First-principles data

SrCaBi4O8 [Cm] was studied in LDA (remark: doubtful: it includes the strain energy of another functional's geometry), where its ΔE_mix vs. C2/m SrBi2O4 and C2/m CaBi2O4 equals 3.587 meV atom⁻¹.